Calculated properties

MgZn$_2$O$_3$ [P3m1, trigonal] was studied in DFT-PBEsol, where its volume per atom equals 11.8 Å³ per atom.